Calculated properties

Task: estimate the r2SCAN meta-GGA result for YPdZnIn (F-43m).
Answer: average Bader charge of Y 1.61 e, average Bader charge of Pd -1.16 e, average Bader charge of Zn -0.41 e and average Bader charge of In -0.04 e

Q: What does r2SCAN meta-GGA give for NH4Zn4(NH3)(PO4)3 (P-1, no. 2)?
A: The average Bader charge of Zn is 1.39 e, the average Bader charge of P is 3.87 e, the average Bader charge of O is -1.52 e, the average Bader charge of N is -1.18 e and the average Bader charge of H is 0.48 e.

Q: What does r2SCAN meta-GGA give for Y3Zr3CuTe2 (P-62m, no. 189)?
A: The average Bader charge of Y is 1.40 e, the average Bader charge of Zr is 0.44 e, the average Bader charge of Cu is -2.07 e and the average Bader charge of Te is -1.73 e.

Q: What does r2SCAN meta-GGA give for YZr2Ni9 (P4/mmm, no. 123)?
A: The average Bader charge of Y is 1.50 e, the average Bader charge of Zr is 1.56 e and the average Bader charge of Ni is -0.51 e.

Task: estimate the r2SCAN meta-GGA result for Tl2Mn2SnS6 (C2/m, no. 12).
Answer: average Bader charge of Tl 0.63 e, average Bader charge of Mn 1.35 e, average Bader charge of Sn 1.69 e and average Bader charge of S -0.94 e

Q: What does r2SCAN meta-GGA give for AuGe5Se4 (I4/mmm, no. 139)?
A: The average Bader charge of Au is -0.53 e, the average Bader charge of Ge is 0.66 e and the average Bader charge of Se is -0.69 e.

Q: What does r2SCAN meta-GGA give for NdFeSi2 (Cmcm, no. 63)?
A: The average Bader charge of Nd is 1.47 e, the average Bader charge of Fe is -0.12 e and the average Bader charge of Si is -0.68 e.

Task: estimate the r2SCAN meta-GGA result for Rb2AuF6 (C2/m, no. 12).
Answer: average Bader charge of Rb 0.92 e, average Bader charge of Au 1.86 e and average Bader charge of F -0.62 e